{"formula": "Hf3Nb2C3N2", "case": "(110) film, about 9 Å thick (on the ordered crystal's own axes)", "xc": "hybrid DFT (HSE06)", "density of states within about 0.2 eV of the Fermi level [states/eV per atom]": 0.206}
{"formula": "HoTl₃", "sg": "Pm-3m", "xc": "PBEsol+U", "density of states within about 0.2 eV of the Fermi level [states/eV per atom]": 0.485, "mean Fermi velocity [10⁵ m/s]": 6.864, "spin polarisation near the Fermi level [%]": -15.78, "largest spin moment on one atom [μB]": 3.993}
{"formula": "Pd3In2Sb", "sg": "Cmcm", "case": "(100) surface, 12.2 Å film", "xc": "r2SCAN+SOC", "density of states within about 0.2 eV of the Fermi level [states/eV per atom]": 0.499}
{"formula": "WRhPt", "sg": "Imm2", "case": "(100) surface, 6.8 Å film", "xc": "vdW-DF3-opt1", "density of states within about 0.2 eV of the Fermi level [states/eV per atom]": 1.021}